First-principles data

transition-state theory on r2SCAN+rVV10 predicts that the reaction O-[C3H9Si]* + Ru(EtCp)2 → O-Ru(EtCp)* + [C3H9Si]EtCp (Ru(EtCp)2 = bis(ethylcyclopentadienyl)ruthenium) at a full inhibitor layer of (dimethylamino)trimethylsilane (bound by SiMe3(NMe2) + H* → SiC3H9* + C2H7N; 2.7 per nm²) on amorphous Al$_{2}$O$_{3}$ film surface with an areal OH density of 7.2/nm² (1.11 nm² supercell, gas pressure 10 Pa) (remark: not checked against measurements; a higher saddle may lie on the way; from a constrained structure, not a true saddle; one patch of a glass that a learned potential made; the slab has a lower form; with estimated vibrations) has a log10 of the net rate per site in s⁻¹ at 150 °C, ignoring competing reactions of -44.3, a log10 of the net rate per site in s⁻¹ at 250 °C, ignoring competing reactions of -36.3 and a log10 of the net rate per site in s⁻¹ at 350 °C, ignoring competing reactions of -30.9.
transition-state theory on optB88-vdW//r2SCAN+rVV10 predicts that the reaction O-H* + MoO2Cl2 → O-MoO2Cl* + HCl at a full inhibitor layer of acetic acid (bound by AcOH + OH* → C2H3O2* + H2O; 0.7 per nm²) on methyl-terminated amorphous SiO$_{2}$ with residual OH (2.8 Si-CH$_{3}$ and 1.4 OH per nm²), a model of SiOCH (1.45 nm² supercell, gas pressure 10 Pa) (remark: not checked against measurements; one patch of a glass that a learned potential made; the slab may have a lower form; with estimated vibrations) has a log10 of the net rate per site in s⁻¹ at 250 °C, ignoring competing reactions of -4.7, a log10 of the net rate per site in s⁻¹ at 400 °C, ignoring competing reactions of -3.7 and a log10 of the net rate per site in s⁻¹ at 550 °C, ignoring competing reactions of -3.0.
transition-state theory on optB88-vdW//r2SCAN+rVV10 predicts that the reaction Mo(PhEt)2 → Mo(PhEt)* + PhEt* (Mo(PhEt)2 = bis(ethylbenzene)molybdenum) at a full inhibitor layer of butanal (bound by butanal → C4H7O* + ½ H2; 5.9 per nm²), less one molecule per cell, on Mo(110) (clean surface) (1.54 nm² supercell, gas pressure 10 Pa) (remark: not checked against measurements; a structure isn't fully relaxed; from a constrained structure, not a true saddle; the final products' energy is unknown; the inhibitors move aside, over an unknown barrier; with estimated vibrations) has a log10 of the net rate per site in s⁻¹ at 150 °C, ignoring competing reactions of -86.1, a log10 of the net rate per site in s⁻¹ at 250 °C, ignoring competing reactions of -69.8 and a log10 of the net rate per site in s⁻¹ at 350 °C, ignoring competing reactions of -58.7.
transition-state theory on optB88-vdW//r2SCAN+rVV10 gives the reaction [C4H9S]* + Hf(OtBu)4 → OtBu* + [C4H9S]Hf(OtBu)3* (Hf(OtBu)4 = tetrakis(tert-butoxo)hafnium) at a full inhibitor layer of butanethiol (bound by BuSH → C4H9S* + ½ H2; 6.1 per nm²) on Cu(111) (clean surface) (1.48 nm² supercell, gas pressure 10 Pa) (remark: not checked against measurements; a higher saddle may lie on the way; a product has no bond to the surface, and might desorb; a surface atom is drawn up, over an unknown barrier; an inhibitor lifts off the surface, over an unknown barrier; an unconfirmed saddle; the product can fall back, so it assumes a further step that takes 1 s; with estimated vibrations) a log10 of the net rate per site in s⁻¹ at 150 °C, ignoring competing reactions of -32.2, a log10 of the net rate per site in s⁻¹ at 250 °C, ignoring competing reactions of -29.1 and a log10 of the net rate per site in s⁻¹ at 350 °C, ignoring competing reactions of -27.0.
transition-state theory on r2SCAN+rVV10 predicts that the reaction O-H* + HfCp(NMe2)3 → O-Hf(C5H5)(NMe2)2* + HNMe2 (HfCp(NMe2)3 = (cyclopentadienyl)tris(dimethylamido)hafnium) at a full inhibitor layer of hexanethiol (bound by HexSH + OH* → C6H13S* + H2O; 4.2 per nm²) on amorphous HfO$_{2}$ film surface with an areal OH density of 6.7/nm² (1.19 nm² supercell, gas pressure 10 Pa) (remark: not checked against measurements; from a constrained structure, not a true saddle; one patch of a glass that a learned potential made; the final products' energy is unknown; with estimated vibrations) has a log10 of the net rate per site in s⁻¹ at 150 °C, ignoring competing reactions of -60.2, a log10 of the net rate per site in s⁻¹ at 250 °C, ignoring competing reactions of -50.1 and a log10 of the net rate per site in s⁻¹ at 350 °C, ignoring competing reactions of -43.2.
transition-state theory on optB88-vdW//r2SCAN+rVV10 gives the reaction [C2H3O2]* + Hf(NMe2)4 → NMe2* + [C2H3O2]Hf(NMe2)3 (Hf(NMe2)4 = tetrakis(dimethylamido)hafnium) at a full inhibitor layer of acetic acid (bound by AcOH + NH2* → C2H3O2* + NH3; 4.3 per nm²), less one molecule per cell, on amorphous Si$_{3}$N$_{4}$ with 4.3×10¹⁴ cm⁻² NH$_{2}$ and 4.3×10¹⁴ cm⁻² NH (1.16 nm² supercell, gas pressure 10 Pa) (remark: not checked against measurements; from a constrained structure, not a true saddle; its edge-sharing tetrahedra may be unusually reactive; one patch of a glass that a learned potential made; the separated products may be too high; the slab has a lower form; with estimated vibrations) a log10 of the net rate per site in s⁻¹ at 150 °C, ignoring competing reactions of -6.8, a log10 of the net rate per site in s⁻¹ at 250 °C, ignoring competing reactions of -6.4 and a log10 of the net rate per site in s⁻¹ at 350 °C, ignoring competing reactions of -6.2.
transition-state theory on r2SCAN+rVV10 predicts that the reaction C6H17N2Si* + H2O → SiMe2(NMe2)2 + OH* at a full inhibitor layer of bis(dimethylamino)dimethylsilane (bound by SiMe2(NMe2)2 → SiC6H17N2* + ½ H2; 1.9 per nm²) on Ru(0001) (clean surface) (1.57 nm² supercell, gas pressure 10 Pa) (remark: this method missed its lab check on layers' densities and losses; the loss may only thin the layer; the reference surface relaxed to a lower form) has a log10 of the net rate per site in s⁻¹ at 150 °C, ignoring competing reactions of -2.4, a log10 of the net rate per site in s⁻¹ at 250 °C, ignoring competing reactions of -1.7, a log10 of the net rate per site in s⁻¹ at 350 °C, ignoring competing reactions of -1.3 and a log10 of the net rate per site in s⁻¹ at 450 °C, ignoring competing reactions of -0.9.
transition-state theory on r2SCAN+rVV10 predicts that the reaction HfCp(NMe2)3 → C11H22HfN3* + H* (by C-H scission; HfCp(NMe2)3 = (cyclopentadienyl)tris(dimethylamido)hafnium) at a full inhibitor layer of CF3COOH (bound by CF3COOH → C2OF3* + O* + ½ H2; 3.4 per nm²), less one molecule per cell, on bare W(110) (1.48 nm² cell, gas at 10 Pa) (remark: not checked against measurements; a product has no bond to the surface, and might desorb; assumes that the H is carried off; with estimated vibrations) has a log10 of the net rate per site in s⁻¹ at 150 °C, ignoring competing reactions of 4.1, a log10 of the net rate per site in s⁻¹ at 250 °C, ignoring competing reactions of 4.1 and a log10 of the net rate per site in s⁻¹ at 350 °C, ignoring competing reactions of 4.0.
transition-state theory on rev-vdW-DF2//r2SCAN+rVV10 gives the reaction RuCp2 → C10H9Ru* + H* (by C-H scission, with the H going to the surface's N; RuCp2 = bis(cyclopentadienyl)ruthenium) at a full inhibitor layer of pyridine (bound by pyridine → C5H4N* + ½ H2; 4.5 per nm²), less one molecule per cell, on clean TiN(100) (1.78 nm² supercell, gas pressure 10 Pa) (remark: not checked against measurements; a higher saddle may lie on the way; an unconfirmed saddle; other bonds change too; the inhibitors move aside, over an unknown barrier; the product can fall back, so it assumes a further step that takes 1 s; with estimated vibrations) a log10 of the net rate per site in s⁻¹ at 150 °C, ignoring competing reactions of -30.5, a log10 of the net rate per site in s⁻¹ at 250 °C, ignoring competing reactions of -27.0 and a log10 of the net rate per site in s⁻¹ at 350 °C, ignoring competing reactions of -24.6.
transition-state theory on r2SCAN+rVV10 gives the reaction aniline → C6H6N* + H* (by C-H scission) on bare WC(0001), ending in W (0.88 nm² supercell, gas pressure 10 Pa) (remark: this method missed its lab check on sticking probabilities; assumes that the H is carried off; with estimated vibrations) a log10 of the net rate per site in s⁻¹ at 150 °C, ignoring competing reactions of 0.6, a log10 of the net rate per site in s⁻¹ at 250 °C, ignoring competing reactions of 3.0, a log10 of the net rate per site in s⁻¹ at 350 °C, ignoring competing reactions of 4.2 and a log10 of the net rate per site in s⁻¹ at 450 °C, ignoring competing reactions of 4.3.